Q: What does r²SCAN+rVV10 give for a surface O atom (bonded to 5 Mg, and to Si of the adsorbate; 0.2 Å above the adsorbate-free surface's top heavy atom) beside intact adsorbed Si(OEt)4 on bare MgO(100) (coverage 0.71 per nm²)?
A: The min. O-Mg bond distance is 2.22 Å, the largest bonded O–Mg distance is 2.35 Å and the surface–adsorbate O–Si bond length is 1.67 Å.

Task: estimate the HSE06 result for Ga vacancy near the pseudomorphic In$_{0.5}$Ga$_{0.5}$As/InP(001) interface (8.1 Å into the In0.5Ga0.5As from interface 1, at a site bonded to 4 As, Fermi level at the VBM of In0.5Ga0.5As, against α-Ga) (remark: one site in one model; a broken-symmetry spin state; a hybrid's energy for a metal is a doubtful reference; not checked against measurements).
Answer: formation energy of the defect with charge q = -1 4.14 eV

Task: estimate the LAK ΔSCF on r²SCAN geometries result for the nearest metal to an H on metal at interstitial H (charge -1) in amorphous In-Ga-Zn oxide (In:Ga:Zn = 2:1:3) (remark: not checked against measurements; a learned potential made the glass; without the cell's charged background, about 0.2 eV higher per unit of positive charge; some sites include a lasting rearrangement of the glass; most sites probably have a lower form).
Answer: ΔE$_B$(Ga 2p) relative to the Ga average in the defect-free film (mean of 5 sites where the atom is Ga) -0.19 eV, Ga 2p binding energy minus its mean value in the defect-free film (minimum over 5 Ga sites) -0.41 eV, XPS binding-energy shift of Ga 2p from the gallium average in the defect-free film (highest value among 5 sites where the probed atom is Ga) 0.25 eV, ΔE$_B$(In 3d) relative to the In average in the defect-free film (mean of 6 sites where the atom is In) -0.16 eV, In 3d binding energy minus its mean value in the defect-free film (minimum over 6 In sites) -0.35 eV and XPS binding-energy shift of In 3d from the indium average in the defect-free film (highest value among 6 sites where the probed atom is In) 0.00 eV

Task: estimate the HSE06 result for an Al interstitial in ZnMgSe$_2$ (P$\bar{4}$m2) (an ordered alloy) (remark: a lower state may be missing; the host's gap may be too narrow; this method missed its lab check).
Answer: (+1/+3) defect level above the top of the valence band 1.83 eV and (+1/+3) defect level below the bottom of the conduction band 1.11 eV

Q: What does HSE06 ΔSCF on r²SCAN+rVV10 geometries give for a C atom (in a molecule with no bond to the surface; bonded to 3 H and O; one of 3 alike) of intact adsorbed B(OMe)3 on SiO$_2$(101) (α-cristobalite, single SiOH: 4.9 nm⁻²) (coverage 0.61 per nm²) (remark: its lab check passed, but had no case like this)?
A: The E$_B$(C 1s) (adsorbate-free surface E$_{vac}$ = 0, calibrated to one experimental line) is 292.44 eV.

Task: estimate the RPBE//r²SCAN+rVV10 result for the reaction GaCl(g) → GaCl* (adsorption of a growth species) on InAs(110) clean surface (1.57 nm² cell) (remark: not checked against measurements).
Answer: adsorption energy E$_{ad}$ (more negative means stronger binding) -0.46 eV

Task: estimate the RPBE//rev-vdW-DF2 result for Co(CO)$_3$(NO)* dissociation into Co(CO)$_2$(NO)* and CO* on the Co/Si-terminated CoSi$_2$(110) surface (remark: the barrier may be far too high, as the path may not begin at the reactant's lowest pose; it probably has a faster way to split; the saddle is mainly another motion than the bond's breaking).
Answer: E$_a$,app (from the gas-phase reactant) -0.21 eV

Task: estimate the PBEsol on rescaled r²SCAN geometries result for chlorine trapped by the cobalt vacancy in cobalt monosilicide (CoSi) (P2$_1$3) (Cl next to 5 Si and 2 Co, including the vacancy's formation, Cl taken from HCl with release of H2, removed Co referred to the pure element) (remark: not checked against measurements).
Answer: solution energy without ZPE correction 7.02 eV and solution energy E$_{sol}$ with r²SCAN ZPE 7.02 eV

Task: estimate the RPBE//rev-vdW-DF2 result for the reaction 5 Ti(N(CH3)2)2Cl2(g) + 3 SiCl4(g) + 6 H2(g) → Ti5Si3(s) + 10 CH3NCH2(g) + 22 HCl(g) (remark: this method missed its lab check, putting depositions too far uphill).
Answer: ΔE$_{rxn}$ (electronic) 30.20 eV, reaction Gibbs energy at 200 °C with all gaseous species at partial pressures of 1 bar 16.18 eV, reaction Gibbs energy at 300 °C with all gaseous species at partial pressures of 1 bar 13.63 eV and reaction Gibbs energy at 400 °C with all gaseous species at partial pressures of 1 bar 11.07 eV

Task: estimate the ωB97M(2) with measured sublimation enthalpies and rev-vdW-DF2's formation energy of the solid result for the reaction Sc(Me-amd)3(g) + SiH3CH3(g) → ScSi(s) + 3 C2H4(g) + 6 HCN(g) + 11/2 H2(g) + CH4(g) (Me-amd: N,N'-dimethylacetamidinate) (remark: the same calculation in ωB97M-V missed its lab check).
Answer: reaction enthalpy ΔH at T = 298 K 11.69 eV

Q: What does HSE06 give for interstitial Mn in Al4Sb3As (P-43m) (an ordered alloy) (remark: a lower state may be missing; spin-orbit coupling matters here, and is left out; a less sure level; less sure for a partly filled d or f shell; this method missed its lab check)?
A: The (+1/+2) defect level above the top of the valence band is 0.94 eV, the (+1/+2) defect level below the bottom of the conduction band is 0.49 eV, the (0/+1) defect level above the top of the valence band is 1.41 eV and the (0/+1) defect level below the bottom of the conduction band is 0.01 eV.

Task: estimate the TASK result for Hf_In point defect close to the interface of amorphous HfO$_2$ on amorphous In$_3$GaZn$_2$O$_8$ (1.5 Å into the amorphous In3GaZn2O8 from interface 1, at a site bonded to 5 O) (remark: one site in one model; shallow levels aren't counted).
Answer: charge state stable throughout the band gap of amorphous In$_3$GaZn$_2$O$_8$ 1 e

Task: estimate the HSE06 on r²SCAN geometries result for an O atom (bonded to 2 In and 1 Ga; 3.04 Å from the defect) at an O vacancy (charge 0; the missing O was bonded to 3 In and 1 Ga; nearest metals Ga at 1.5 Å, In at 2.0 Å, In at 2.4 Å, In at 2.5 Å and Ga at 3.5 Å) in a-In-Ga-O (cation ratio In:Ga = 1:1) (remark: such values missed their lab check; a learned potential made the glass).
Answer: C_Q(¹⁷O) 4.98 MHz

Q: What does HSE06 give for H on S's site in galena (PbS) (Fm-3m)?
A: The d$_{NN}$(H–Pb) at q = +1 is 2.26 Å and the off-center distance of the H dopant, charge state +1 is 0.96 Å.

Task: estimate the HSE06 result for Ni on the Al site in wurtzite aluminum nitride (P6$_3$mc) (charge 0, spin 3/2, about C3v symmetry, nucleus: Ni with 4 N at 1.93 to 1.95 Å, part of the defect and with the most spin) (remark: not checked against measurements).
Answer: nickel-61 quadrupolar coupling constant C$_Q$ -4.56 MHz and EFG asymmetry parameter η 0.00

Task: estimate the r²SCAN result for an O atom (of a hydroxyl; neighbours Zn at 2.09 Å (which has 4 O), In at 2.19 Å (6 O), In at 2.36 Å (6 O); H at 0.987 Å; 0.99 Å from the defect) at interstitial H (charge -1; as a hydroxyl; nearest metals Zn at 2.5 Å, Ga at 2.7 Å, In at 2.7 Å, Zn at 2.7 Å and In at 2.9 Å) in amorphous In-Ga-Zn oxide (In:Ga:Zn = 3:1:1) (remark: not checked against measurements; a learned potential made the glass; it may ionize in a larger cell; metals trap two of the electrons, and in HSE06 such forms are almost never as stable as charge +1; without the cell's charged background, about 0.2 eV higher per unit of positive charge; with the core hole its sign may differ).
Answer: initial-state oxygen 1s core-electron binding energy minus its mean value in the film without defects 0.06 eV and O 1s binding energy shift in the initial-state approximation, relative to the same atom without the defect 0.65 eV

Task: estimate the PBEsol on r²SCAN geometries result for an extra Fe atom in organosilicate glass (SiCOH) with one methyl group to each Si (mean over cells' lowest sites) (remark: not checked against measurements; the glass is a bond-switching model).
Answer: (+1/+2) defect level above the top of the valence band 1.39 eV, (0/+1) defect level above the top of the valence band 3.06 eV and (−1/0) defect level above the top of the valence band 4.51 eV

Q: What does ωB97M-V/SMD//B3LYP-D4 give for the first transition state in the aqueous cleavage of the Hf-O bond of HfF3-OSi(OH)3 (a cluster model of a silicate of Hf) by HCl (3 further explicit waters, etchant at 1 mol/L, its parts already together, a path on which the metal first binds the new group; at this point: Hf-Cl forms)?
A: The Wiberg bond order (WBO) of the hafnium–oxygen bond to the leaving group is 0.72, the partial charge on the leaving oxygen from intrinsic atomic orbital analysis is -0.98 e and the forming-bond Hf–Cl Wiberg index is 0.19.

Task: estimate the LDA result for perovskite CaTiO3 with 4 Na for Ca and 4 Ta for Ti in 8 formula units (one quasi-random cell, stress-free, space group P1, pseudocubic axes a ≤ b ≤ c) (remark: not checked against measurements; the perovskite cell's tilts and polarity may come from its cation order; the cell is polar, so this may be a frozen ferroelectric's response; includes local shifts around the defects).
Answer: ionic polarisation (point-charge model, formal valences) 8.8 μC cm⁻²

Task: estimate the CCSD(T)//ωB97X-D3(BJ) result for the polar dissociation of an isolated Fe(CO)$_3$(PH$_3$) molecule to Fe(CO)$_2$(PH$_3$)⁻ and CO⁺ by electron impact (remark: not checked against measurements; some of this molecule's thresholds have a large triples correction; a ground state's spin is unsure; spin-contaminated).
Answer: 0 K thermochemical limit for the reaction 14.53 eV

Task: estimate the HSE06 result for the Bi–C complex (Bi$_{\mathrm{Si}}$–C$_{\mathrm{Si}}$) in c-silicon (charge 0, spin 1/2, about C3v symmetry, nucleus: C with 3 Si at 1.93 Å and 1 Bi at 2.60 Å, part of the defect and with the most spin).
Answer: A(¹³C) principal value (smallest in magnitude) 94.4 MHz, ¹³C hyperfine tensor eigenvalue with the second-largest absolute value 94.4 MHz, largest-magnitude principal value of the ¹³C hyperfine tensor 177 MHz and part of the ¹³C hyperfine constant a$_{iso}$ due to core-electron spin polarization -31.7 MHz

Task: estimate the PBEsol ΔSCF on r²SCAN+rVV10 geometries result for a C atom (in C4FeO4; bonded to O and Fe; C-O 1.15 Å, C-Fe 1.75 Å; one of 2 alike) of the adsorbed product of the step Fe(CO)5 → Fe(CO)4* + CO on hydroxylated α-Al2O3(0001), with 15.3 bridging OH per nm² (coverage 0.73 per nm²) (remark: its lab check passed, but had no case like this; the product may have lower forms; less sure, as electrons probably drifted into a level that the hole pulls down).
Answer: E$_B$(C 1s) (adsorbate-free surface E$_{vac}$ = 0, calibrated to one experimental line) 291.36 eV

Task: estimate the HSE06 ΔSCF on r²SCAN geometries result for an O atom (neighbours Ga at 1.83 Å (which has 4 O), Ga at 1.89 Å (5 O), In at 2.14 Å (5 O)) in a-In-Ga-O (cation ratio In:Ga = 1:5) (defect-free, quenched sample 4) (remark: not checked against measurements; a learned potential made the glass).
Answer: E$_B$(O 1s) − ⟨E$_B$(O 1s, defect-free film)⟩ -0.10 eV

Q: What does PBE0-D3(BJ) on r²SCAN+rVV10 geometries give for one He atom in Hf$_2$Si$_2$O$_5$N$_2$ (amorphous) (at one cell's lowest site, centred 2.97 Å from the nearest atom of the undisturbed glass, closest contact He to O 2.98 Å) (remark: not checked against measurements; a learned potential made the glass)?
A: The dissolution energy (referenced to the free gas, negative if favorable) is -0.06 eV.

Q: What does r²SCAN+rVV10 give for a shorted capacitor of tetragonal (P4mm) PbZr0.5Ti0.5O3 (001) between Rh(001) electrodes (16 cation planes thick, ending in (Zr,Ti)O2 below and PbO above, ordered alloy, fcc Rh strained to fit the film, single domain, polarized toward the top interface, at the interface that the polarization points away from) (remark: not checked against measurements; the electrode is strained by up to 6.0%)?
A: The areal density of Ti(film)–Rh(electrode) contacts is 12.6 per nm², the shortest distance from a film titanium atom to an electrode rhodium atom is 3.00 Å and the average contact length d$_{avg}$ from titanium in the film to rhodium in the electrode is 3.01 Å.

Task: estimate the PBEsol ΔSCF on r²SCAN+rVV10 geometries result for a B atom (bonded to 3 F, and to O of the surface) of intact adsorbed BF3 on am-HfO$_2$ with a surface F concentration of 6.7 at./nm² (coverage 0.84 per nm²) (remark: its lab check passed, but had no case like this; one small patch, and a learned potential made the glass; the surface is metastable, as it has a lower form).
Answer: E$_B$(B 1s) (adsorbate-free surface E$_{vac}$ = 0, calibrated to one experimental line) 199.72 eV

Q: What does r²SCAN+rVV10 give for tetragonal Hf$_{0.5}$Zr$_{0.5}$O$_2$:Ge,Ce (P42/nmc, 6.25% Ge and 6.25% Ce relative to all cations) (stress-free, one quasi-random Hf14Zr14Ge2Ce2O64 cell) (remark: not checked against measurements)?
A: The minimum pseudocubic lattice parameter is 5.083 Å, the intermediate pseudocubic lattice parameter is 5.115 Å and the maximum pseudocubic lattice parameter is 5.133 Å.

Q: What does HSE06 on r²SCAN geometries give for an ordered alloy with Sb on 1 of 16 Ge sites in Ge (Fd-3m) (neutral Ge15Sb cell of symmetry R3m, in tension along [111], other stresses relaxed) (remark: not checked against measurements; a rough estimate, from a coarse k-mesh; earlier instabilities weren't tested)?
A: The ideal strength in tension, estimated at the strain where the r2SCAN stress peaks is 12.3 GPa.

Q: What does r²SCAN+rVV10 give for the band of the antisymmetric Si-O stretch of O bonded to Ga and Si (one mode per cell) at the reacting site after the step O-H* + O-Si(SiCl3)Cl2* → (O)2Si(SiCl3)Cl* + HCl (earlier: Si2Cl6 binds at O-H and loses Cl as HCl; SiCl3 = trichlorosilyl) on amorphous InGaZnO4 with 6.9 OH per nm² (1.2 nm² cell) (remark: such values missed their lab check in r2SCAN+rVV10; one small patch, and a learned potential made the glass; the product may have lower forms)?
A: The harmonic vibrational frequency is 1014 cm-1 and the harmonic frequency with H replaced by D is 1014 cm-1.

Q: What does r²SCAN give for interstitial Pt in WO3 (P21/c)?
A: The Q$_{Bader}$(Pt), q = +6 is 1.87 e, the Q$_{Bader}$(Pt), q = +5 is 1.76 e, the Q$_{Bader}$(Pt), q = +4 is 1.62 e and the Q$_{Bader}$(Pt), q = +2 is 0.92 e.

Q: What does RPBE//rev-vdW-DF2 give for the reaction MoO2(acac)2* → MoO2(acac)* + acac* on Mo(111) (acac: acetylacetonate) (remark: this method puts whole depositions too far uphill)?
A: The reaction energy for separately adsorbed reactants and products is -0.98 eV.

Task: estimate the rev-vdW-DF2//r²SCAN+rVV10 result for the reaction Ag* + Cl* + pyridine(g) → Ag vacancy + AgCl(py)(g) (py = pyridine) at a top Ag atom (originally bonded to 4 Cl) on AgCl surface with (100) orientation (1.81 nm² cell) (remark: not checked against measurements; the whole slab distorted, so it may not be the real surface).
Answer: overall reaction energy per atom removed 0.91 eV